DFT results

- the reaction SiHCl3* → SiCl3* + H* on Ni/Si-terminated NiSi(111) precovered with 8.6 CO per nm², 1.16 nm² cell: rev-vdW-DF2 (remark: the surface itself rearranges) breaking Si-H bond distance at the TS 1.72 Å, rigid-slab imaginary frequency at the first-order saddle point, given as a positive number 80 1/cm, q_ads(TS), net Bader charge -0.47 e, zero-point vibrational energy correction to the forward reaction barrier -0.06 eV